Simulation summary

Ta3W2Mo2 (#2) was studied in vdW-DF-cx (remark: doubtful: it includes the strain energy of another functional's geometry), where its formation energy equals -0.09 eV atom⁻¹.
VPt12Zn3 (#123) was studied in r2SCAN meta-GGA, where its formation energy equals -0.43 eV atom⁻¹.
A two-dimensional crystal of MnGeTe3 (#148) (1 monolayer) was studied in r2SCAN meta-GGA (remark: doubtful: it includes the strain energy of another functional's geometry), where its formation energy equals -0.25 eV atom⁻¹.
Al2PAs (#166) was studied in r²SCAN+D4, where its formation energy equals -0.33 eV atom⁻¹.
In5NP3As (#160) was studied in PET-OMat-S (machine-learned potential), where its formation energy equals -0.07 eV atom⁻¹.
Within DFT-LDA, TiCrIrZn (#216) (remark: doubtful: it includes the strain energy of another functional's geometry) is found to have a formation energy of -0.29 eV atom⁻¹.
Within DFT-LDA, ZrScAl6 (#225) (remark: doubtful: it includes the strain energy of another functional's geometry) is found to have a formation energy of -0.51 eV atom⁻¹.
Within HSE06 hybrid DFT, Zr2InGa2 (#127) is found to have a formation energy of -0.57 eV atom⁻¹.
AlIn2Ga3As2Sb4 (#21) was studied in r²SCAN+D3(BJ)-ATM+SOC (remark: doubtful: it includes the strain energy of another functional's geometry), where its formation energy equals 0.04 eV atom⁻¹.
Within BEEF-vdW, Ca4MgAu (#216) (remark: doubtful: it includes the strain energy of another functional's geometry) is found to have a formation energy of -0.35 eV atom⁻¹.
CaIr2GaSi (#129) was studied in DFT-LDA (remark: doubtful: it includes the strain energy of another functional's geometry), where its formation energy equals -0.81 eV atom⁻¹.
Within GGA-PBEsol, Y6As5Bi (#12) is found to have a formation energy of -1.46 eV atom⁻¹.